First-principles data

Calculations on GaV (space group P21/m, No. 11) with r²SCAN yield a V–Ga nearest-neighbor distance of 2.53 angstrom.
With r²SCAN, we obtain for Ni4P3S5 (space group R3, No. 146) a S–S nearest-neighbor distance of 2.07 angstrom, a P–S nearest-neighbor distance of 2.13 angstrom and a Ni–P nearest-neighbor distance of 2.29 angstrom.